Calculated properties

Calculations on triclinic Ag6SbZn (No. 2) with r2SCAN meta-GGA yield a silver 4d occupation number per atom of 9.9, an occupied Ag 4d band centre relative to E_F of -4.92 eV, a zinc 3d occupation number per atom of 10, an occupied Zn 3d band centre relative to E_F of -7.54 eV, an antimony 5s occupation number per atom of 1.8 and an occupied Sb 5s band centre relative to E_F of -9.46 eV. With r2SCAN meta-GGA, we obtain for tetragonal CoMnV6 (No. 123) (remark: metallic, and in good metals electrons carry most of the heat) a Pugh's ratio B/G of 2.14, a v_l of 6.12 km s⁻¹, a transverse sound velocity of 3.28 km s⁻¹, a Debye velocity of 3.67 km s⁻¹, a T_D of 471 K and a minimum lattice thermal conductivity κ_min of 1.3 W/m-K. With r2SCAN meta-GGA, we obtain for Y3InO6 (R-3) an electron mass m* in the basal (ab) plane of 0.46 m₀ and an effective electron mass in the c direction of 0.53 m₀. Calculations on orthorhombic CuGa5La6 (No. 65) with r2SCAN meta-GGA yield an interband ε_2 at 0.5 eV of 44, an interband ε_2 at 0.75 eV of 28, an interband ε_2 at 1 eV of 40, an interband ε_2 at 1.25 eV of 43, an interband ε_2 at 1.5 eV of 34 and an interband ε_2 at 2 eV of 23.